DFT results

With PBEsol, we obtain for a neutral Se vacancy (next to 3 In and 1 Sn) in MgSnIn4Se8 in R3m (28-atom cell) a density of states within about 0.4 eV of the Fermi energy of 0.119 states/eV per atom.
Calculations on neutral Cu_Ru (site 1 of 3) in Cu2Ru3TaTi4 in Cm, monoclinic (30-atom cell) with r2SCAN+SOC yield a density of states within about 0.4 eV of the Fermi energy of 0.661 states/eV per atom.
With HSE06+D3(BJ), we obtain for Al_Sn in Sn2ReMoS8 in P-6m2, hexagonal (12.5% Al) a density of states within about 0.4 eV of the Fermi energy of 0.128 states/eV per atom.
Calculations on ordered TiIrSi0.5Ge0.5 in P-6m2, hexagonal with PBEsol yield a density of states within about 0.4 eV of the Fermi energy of 0.653 states/eV per atom, a VRH shear modulus G of 89.92 GPa, a Hill-averaged Young's modulus of 237.3 GPa, an elastic stiffness coefficient c11 of 405.5 GPa, an elastic stiffness coefficient c12 of 243.2 GPa and an elastic stiffness coefficient c13 of 84.29 GPa.
Calculations on ordered ReO3-type ZrFeF6 with r²SCAN (remark: doubtful: the run may have ended in a false, metastable or unconverged electronic or spin state) yield a density of states within about 0.4 eV of the Fermi energy of 0.504 states/eV per atom.
With PBEsol, we obtain for Au substituting for Pt in B20 PtAl in P213 (1 in 32) a density of states within about 0.4 eV of the Fermi energy of 0.162 states/eV per atom.
Calculations on AlCuPt2 in I4/mmm, tetragonal with AM05 yield a density of states within about 0.4 eV of the Fermi energy of 0.255 states/eV per atom.
With r²SCAN, we obtain for neutral V_La (next to 8 Cu and 4 Pd) in Cu3PdLa2 in Fmmm, orthorhombic (36-atom cell) a density of states within about 0.4 eV of the Fermi energy of 0.569 states/eV per atom.
Calculations on CoPdAu2In in P3m1 with HSE03 yield a density of states within about 0.4 eV of the Fermi energy of 0.390 states/eV per atom and a largest on-site spin moment of 2.162 Bohr magnetons.
With r²SCAN, we obtain for Zn2Au2MgBa in C2/m, monoclinic a density of states within about 0.4 eV of the Fermi energy of 0.429 states/eV per atom.
Calculations on Cr_V in a sheet of VHfS2Se2 (1 in 6) with PBEsol (remark: doubtful: the cells may be in different spin or electronic states, so their differences needn't come from the stated change) yield a density of states within about 0.4 eV of the Fermi energy of 0.400 states/eV per atom, a spin polarization around the Fermi energy of 27.77 %, a cell spin magnetic moment of 5.05 Bohr magnetons and a largest on-site spin moment of 2.490 Bohr magnetons.
With r2SCAN+SOC, we obtain for Zn_Ga in InGeGaTe3 in P3m1, trigonal (1 in 4) a density of states within about 0.4 eV of the Fermi energy of 0.346 states/eV per atom.
With HSE06, we obtain for In substituting for Pd in Ba4PdCuZn2 in P-6m2 (1 in 4) a density of states within about 0.4 eV of the Fermi energy of 0.708 states/eV per atom.
With HSE06, we obtain for WTaAs2 in Pmn21, orthorhombic a density of states within about 0.4 eV of the Fermi energy of 0.297 states/eV per atom.
Calculations on neutral V_Hf in Pt9Hf2Sc in P4/mmm, tetragonal (24-atom cell) with HSE06 yield a density of states within about 0.4 eV of the Fermi energy of 0.517 states/eV per atom.
With r²SCAN, we obtain for neutral V_Ir in InRhIrZr in I-4m2, tetragonal (32-atom cell) a density of states within about 0.4 eV of the Fermi energy of 0.337 states/eV per atom.
With HSE06, we obtain for Tl_In in InZn3Pt4Sr2 in P-4m2, tetragonal (1 in 4) a density of states within about 0.4 eV of the Fermi energy of 0.299 states/eV per atom.
Calculations on Sr substituting for La in LaPtAuAl5 in Imm2 (1 in 4) with r²SCAN yield a density of states within about 0.4 eV of the Fermi energy of 0.276 states/eV per atom.
Calculations on Sr substituting for Sc in AlB2-type ScB2 in P6/mmm (25% Sr) with HISS yield a density of states within about 0.4 eV of the Fermi energy of 0.197 states/eV per atom.
With PBEsol, we obtain for Al4Cu4Mo3 in Cm, monoclinic a density of states within about 0.4 eV of the Fermi energy of 0.528 states/eV per atom.
Calculations on NbW3Se7Te in P3m1 with r2SCAN+D3(BJ)-ATM yield a density of states within about 0.4 eV of the Fermi energy of 0.264 states/eV per atom.
With vdW-DF3-opt2, we obtain for neutral O_i in ordered W0.75Mo0.25 in P4/mmm, tetragonal (32-atom cell) a density of states within about 0.4 eV of the Fermi energy of 0.548 states/eV per atom.
With PBEsol, we obtain for Pd_Ir (next to 12 Ir) in CoIr3 in P-6m2, hexagonal (1 in 27) a density of states within about 0.4 eV of the Fermi energy of 1.161 states/eV per atom, a spin polarization around the Fermi energy of 2.16 %, a cell spin magnetic moment of 17.12 Bohr magnetons and a largest on-site spin moment of 1.683 Bohr magnetons.
Calculations on Cl_O in Y2La2Ge2O in I4/mmm, tetragonal (1 in 5) with r²SCAN (remark: doubtful: the average over energy may be far from the value at the Fermi level itself, and can even change the other way) yield a density of states within about 0.4 eV of the Fermi energy of 0.739 states/eV per atom.
With r2SCAN+SOC, we obtain for VMo3Ge5Si3 in Pm a density of states within about 0.4 eV of the Fermi energy of 0.256 states/eV per atom.
With HSE06, we obtain for SnZr6Mg in P-6m2, hexagonal a density of states within about 0.4 eV of the Fermi energy of 0.610 states/eV per atom.
With LDA, we obtain for neutral V_Pd in Ga3PdSc4 in Pmm2, orthorhombic (32-atom cell) a density of states within about 0.4 eV of the Fermi energy of 0.899 states/eV per atom.
Calculations on a neutral Au vacancy in AuCu2SiS4 in I-42m (32-atom cell) with PBEsol (remark: doubtful: the average over energy may be far from the value at the Fermi level itself, and can even change the other way) yield a density of states within about 0.4 eV of the Fermi energy of 0.556 states/eV per atom.
With HSE06, we obtain for neutral C_i in Al3FeBa in Pm-3m, cubic (35-atom cell) a density of states within about 0.4 eV of the Fermi energy of 0.261 states/eV per atom.
With PBEsol, we obtain for Cu_Au (5-fold site) in Al4Au2YSi in P4/nmm, tetragonal (1 in 8) a density of states within about 0.4 eV of the Fermi energy of 0.226 states/eV per atom.
Calculations on neutral V_Co in CoHf3 in Cmcm, orthorhombic (24-atom cell) with LDA yield a density of states within about 0.4 eV of the Fermi energy of 1.225 states/eV per atom.
With PBEsol, we obtain for neutral Ru_Ti (site 3 of 3) in Ru6NbTa2Ti3 in I4mm, tetragonal (24-atom cell) a density of states within about 0.4 eV of the Fermi energy of 0.666 states/eV per atom.